DFT results

Q: What does r2SCAN give for Nb4C2PS (space group #187)?
A: The density of states within about 0.2 eV of the Fermi level is 0.388 states/eV per atom.

Q: What does PBEsol give for TaTiGeSi3 (space group #5)?
A: The formation energy is -0.56 eV/atom.

Q: What does SevenNet-l3i5 (machine-learned potential) give for SrCaRhGa (space group #160)?
A: The elastic constant C44 is 5.78 GPa, the Poisson's ratio (Hill average) is 0.361, the longitudinal speed of sound in a polycrystal is 3.122 km/s, the transverse speed of sound in a polycrystal is 1.454 km/s and the elastic Debye temperature is 153.0 K.

Task: estimate the HSE06+D3 result for AlSiS3 (space group #162).
Answer: calculated smallest direct gap 3.423 eV

Q: What does rev-vdW-DF2 give for CaPd2As4 (space group #139)?
A: The formation energy is -0.28 eV/atom.

Q: What does optPBE-vdW give for MgHfPtZn (space group F-43m) (at 15 GPa)?
A: The lowest optical phonon at the zone centre (negative if imaginary) is 121.9 cm⁻¹.

Q: What does GAM give for CaCu2Au3 (space group #191)?
A: The density of states within about 0.2 eV of the Fermi level is 0.386 states/eV per atom.

Q: What does HSE06+D3(BJ) give for Cu2ThBr6 (space group #162) (remark: doubtful: the cell is unstable against strain in DFT)?
A: The bulk modulus is 24 GPa.

Task: estimate the r2SCAN result for K3SbSe3 (space group #160) (using the K3SbTe3 cell parameters).
Answer: mean distance to the nearest neighbour 2.910 Å and mean distance from the Se site to its first shell of neighbours 2.579 Å

Task: estimate the AM05 result for ordered Ga0.75Al0.25P0.25As0.75 (space group #156) (under biaxial strain of -2% in the (0001) plane).
Answer: volume 21.4 Å³/atom

Q: What does HSE06 give for Ag2PdS2 (space group Cmc21) (remark: doubtful: it relaxed to a cell whose proportions differ from the given one's by over 8%)?
A: The calculated smallest direct gap is 1.415 eV and the hole mass (harmonic mean over directions) is 0.837 m_e.

Task: estimate the HSE06 result for Fe3PdB2 (space group Fmm2).
Answer: magnetic moment 1.39 μB/atom

Q: What does rMS-RPBEl give for TaNi2 (space group P6/mmm) (on the lattice of MoNi2)?
A: The magnetic moment is 0.00 μB/atom.

Task: estimate the PBEsol result for Si7Ge9 (space group P3m1) (+0.8% uniaxial strain along [0001]).
Answer: lowest optical phonon at the zone centre (negative if imaginary) 36.70 cm⁻¹

Q: What does BLYP give for BaSrF2 (space group R-3m)?
A: The lowest optical phonon at the zone centre (negative if imaginary) is 64.22 cm⁻¹.

Q: What does HISS give for PdMn8 (space group #139)?
A: The volume is 10.9 Å³/atom.